First-principles data

Within r2SCAN+rVV10, one vanadium atom on an unsupported 1T-phase TiS2 monolayer with one sulfur vacancy on the upper side (at the saddle point for penetration through the sheet) is found to have a height above the mid-plane of the sheet of -0.32 Å, a Q_B(V) of 1.12 e, a Hirshfeld magnetic moment of V of 1.04 μB, a net magnetic moment (spin) of 2.99 μB, a nearest-neighbor V–S distance of 2.14 Å and a nearest-neighbor V–Ti distance of 2.53 Å.